(2×2) phase of fcc-site O on Ir(111) at 1/4 ML coverage, surface Ir atom (bonded to 9 Ir, and to O of the adsorbate; 1.2 Å below the adsorbate-free surface's top heavy atom; Ir-Ir 2.66 to 2.77 Å, Ir-adsorbate O 1.98 Å) beside reacted acetic acid (split into C2H3O (on Ir and O) and OH (on Ir)), coverage = 0.98/nm2; r2SCAN ΔSCF on r2SCAN+rVV10 geometries (remark: other products may be lower); Ir 4f7/2 BE (vs. E<sub>F</sub>, one-point calibration to experiment) 60.96 eV; ΔBE(Ir 4f7/2) vs. the substrate peak 0.15 eV; initial-state term of ΔE<sub>B</sub>(Ir 4f7/2) relative to the substrate line 0.13 eV; final-state contribution to the Ir 4f7/2 core-level shift relative to the substrate peak 0.02 eV